{"formula": "gaseous SeOBr", "case": "name: bromooxoselenium", "xc": "ωB97X-D3(BJ)", "Se-O distance [Å]": 1.619, "Se-Br distance [Å]": 2.323, "Br-Se-O angle [degrees]": 106}